DFT results

| Crystal | Symmetry | Case | Method | Remark | Result | experiment |
|---|---|---|---|---|---|---|
| (110) Ir2Rh surface | P4/mmm | 7.6 Å film | HSE06 | - | work function φ 5.58 eV | - |
| (100) Sr2CeO4 surface | Pbam | 6.1 Å film | r2SCAN+D3(BJ) | doubtful: it includes the strain energy of another functional's geometry | surface energy σ 1.40 J m-2 | - |
| (010) ordered Cd0.4Zn0.6S surface | Cm | 3.9 Å film | r2SCAN+D3(BJ) | - | calculated E_g^dir 2.877 eV | - |
| (110) Pd4AuCu surface | P4/mmm | 11.7 Å film | r²SCAN | - | ⟨d_NN⟩ 2.674 Å; vertical distance between the film's topmost and bottommost nuclei 10.03 Å; minimum interatomic distance 2.548 Å | - |
| (11-20) RaGaAs surface | P3m1 | 13.1 Å film | HISS | - | calculated band gap 0.43 eV | - |
| Ca2Pd2Ag | C2/m | Cd substituting for Ag, 1 in 6 | r²SCAN | - | lattice constant a 9.573 Å; b 5.789 Å; c-axis lattice parameter 4.485 Å; mean distance between the dopant and its 4 nearest neighbours 2.711 Å; relative change in volume per atom 0.651 % | - |
| CaCu4P2 | P42/mnm | (001) surface, 7.5 Å film | HSE06 | doubtful: this k-mesh is coarse for a metal | work function φ 4.59 eV | - |
| La2VIr4Si3 | P-4m2 | Ge substituting for Si (5-fold site), 1 in 9 | OFR2 | - | N(E) within ~0.4 eV of E_F 0.656 states/eV per atom; spin polarisation of the electronic states near the Fermi level -5.24 %; maximum atom-resolved spin moment 0.657 μB | - |
| Ba2TiTaO6 | Fm-3m | point defect W_Ta, 1 in 4 | HSE06 | - | N(E) within ~0.4 eV of E_F 0.204 states/eV per atom | - |
| HfRu6Zn | P-6m2 | - | PBEsol | - | N(E) within ~0.4 eV of E_F 1.124 states/eV per atom; shear modulus (VRH average) 84.77 GPa; polycrystalline Young's modulus (Hill) 229.1 GPa; elastic tensor component C11 360.0 GPa; elastic tensor component C12 200.2 GPa; elastic tensor component C13 188.1 GPa | - |
| Be2HgZnSe4 | Cm | - | r²SCAN | - | atomic volume 21.4 Å³/atom | - |
| Sr2Pd4P3Sb | P-4m2 | Cd substituting for Sb, 1 in 4 | WC | - | N(E) within ~0.4 eV of E_F 0.502 states/eV per atom | - |
| CdHg2S2Se | C2 | point defect Cl_Se, 1 in 4 | HSE06+D3(BJ) | - | calculated largest energy gap near the Fermi level 0.740 eV; calculated gap between the highest occupied and lowest unoccupied levels 0.000 eV | - |
| Ag2Al | Cm | neutral Al vacancy (site 1 of 2), 36-atom cell, Al-rich | LDA | doubtful: it includes the strain energy of another functional's geometry | formation enthalpy 1.48 eV | - |
| (11-20) Ga3Al2N3P2 surface | R3m | 6.8 Å film | LDA | doubtful: it includes the strain energy of another functional's geometry | surface energy σ 0.81 J m-2 | - |
| (110) La8Ag2Al surface | C2/m | 9.8 Å film | HISS | - | N(E) within ~0.2 eV of E_F 0.996 states/eV per atom | - |
| (0001) ZrZn3 surface | P63/mmc | 6.5 Å film | PBEsol | - | calculated band gap 0.00 eV | - |
| Ti2C | I41/amd | point defect P_C, 1 in 8 | PBEsol | - | substitutional energy 0.71 eV | - |
| B-V2O5 | - | point defect Si_V, 1 in 8 | HSE06 | - | lattice constant a 11.91 Å; b 4.643 Å; c-axis lattice parameter 5.238 Å; mean distance between the dopant and its 3 nearest neighbours 1.757 Å; relative change in volume per atom -1.242 % | - |
| (100) Sr2ScO3Cl surface | P4/nmm | 6.1 Å film | vdW-DF2 | - | electron affinity 1.72 eV | - |
| (11-20) PdSn surface | P63/mmc | 6.1 Å film | r²SCAN | - | surface energy σ 1.02 J m-2 | - |
| CuFeSe2 | P-42m | point defect Pt_Cu (6-fold site), 1 in 8 | r²SCAN | doubtful | total spin moment m_s of the cell 0.002 μB; maximum atom-resolved spin moment 3.397 μB | - |
| ordered Cd0.75Hg0.25Te | Amm2 | - | DD-RSH-CAM | - | calculated largest energy gap near the Fermi level 1.113 eV; calculated gap between the highest occupied and lowest unoccupied levels 1.113 eV | Cd0.75Hg0.25Te (alloy, F-43m): optical gap = 1.03 eV (film, electrodeposited, annealed at 300 C, optical absorption) |
| Zr5TiZn6 | Cmmm | neutral point defect V_Zr (site 3 of 3), 36-atom cell | r2SCAN+rVV10 | - | N(E) within ~0.4 eV of E_F 0.676 states/eV per atom | - |
| In6NAs5 | Cm | S substituting for As (site 2 of 3), 1 in 15 | HSE06 | - | calculated gap between the highest occupied and lowest unoccupied levels 0.000 eV | - |
| SmBi2O4Cl | P4/mmm | point defect Ge_Bi, 1 in 8 | PBEsol | - | lattice constant a 3.846 Å; c-axis lattice parameter 8.863 Å; mean distance between the dopant and its 4 nearest neighbours 1.991 Å; relative change in volume per atom -1.863 % | - |
| Hg2Zn5S4Se3 | Cm | neutral point defect V_S (site 2 of 4), 42-atom cell, from the pure elements | N12 | doubtful: it includes the strain energy of another functional's geometry | formation enthalpy 3.70 eV | - |
| ordered Rb0.8K0.2H | R-3m | - | r²SCAN | - | enthalpy of formation -0.26 eV per atom | - |
| (11-20) Ru2CoNi surface | P-6m2 | 7.8 Å film | r²SCAN | doubtful | work function φ 4.38 eV | - |
| Ca3GaO | Pm-3m | point defect Ge_Ga, 1 in 8 | r2SCAN-L | doubtful | N(E) within ~0.4 eV of E_F 0.515 states/eV per atom | - |
| GdAlO3 perovskite | - | point defect Dy_Gd, 25% Dy | AM05+U+SOC | - | calculated gap between the highest occupied and lowest unoccupied levels 4.150 eV | - |
| Cu2FeSiS4 | Pmn21 | In substituting for Si, 1 in 4 | PBEsol | - | substitutional energy 0.62 eV | - |